Calculated properties

With r2SCAN+SOC, we obtain for trigonal NbPtS3Se (No. 156) (remark: doubtful: it includes the strain energy of another functional's geometry) a formation enthalpy of -0.77 eV/atom.

Calculations on tetragonal Ti4WNi3 (No. 123) with DFT (r2SCAN) yield a formation enthalpy of -0.25 eV/atom.